First-principles data

Q: What does DFT-PBEsol give for neutral antisite zirconium on the hafnium sublattice (site 1 of 2) in ZrHf3O8 (space group P-4m2) (48 atoms per supercell)?
A: The computed widest gap near the Fermi level is 4.329 eV and the computed gap between filled and empty levels is 4.329 eV.